When wurtzstannite CZGS is calculated with harmonic phonons in HSE06 (as a correction to r2SCAN's), the 1D u$_{rms}$ (Ge, 298 K, HSE06) is 0.0828 angstrom and the mean vibration frequency ⟨ω⟩ of germanium atoms at the HSE06 level is 213 cm⁻¹.